When the reaction O-H* + SnI4 → O-SnI3* + HI (first ligand exchange) on hydroxylated wz-ZnO(0001) with 5.6 bridging OH per nm² (cell cross-section 1.08 nm² parallel to the surface) is calculated with RPBE//r2SCAN+rVV10 (remark: r2SCAN+rVV10 missed its lab check on barriers; the polar slab has an unscreened field), the activation barrier (from an intermediate) is 1.77 eV, the transition-state energy (relative to the separated reactants) is 0.68 eV, the reverse barrier (from an intermediate) is 0.61 eV and the overall barrier (largest rise from any state to a later one, desorption included) is 1.77 eV.
When the reaction TaCl5 → TaCl4* + Cl* (dissociative adsorption) on bare Mo(110) surface (cell cross-section 1.12 nm² parallel to the surface) is calculated with r2SCAN+rVV10 (remark: this method missed its lab check on barriers; no saddle was found), the activation barrier (from the start of the path) is 0.00 eV.